α-In<sub>2</sub>Se<sub>3</sub>-type monolayer Ga<sub>2</sub>S<sub>2</sub>Se (S-Ga-S-Ga-Se, bottom to top), a polar form but with AbBaC stacking, at its own relaxed lattice constant, the polar form being the fourfold-metal-below one | DFT-LDA (remark: not checked against measurements) | E − E<sub>polar</sub>: 11.18 meV per 5-atom cell
an α-In2Se3-type monolayer of GaInS2Se (S-Ga-Se-In-S from the bottom), the polar form is the one with its fourfold metal below, in a form that is polar, but stacked as AbBaC, on the polar form's lattice | r²SCAN (remark: not checked against measurements) | E − E<sub>polar</sub>: -1.82 meV per 5-atom cell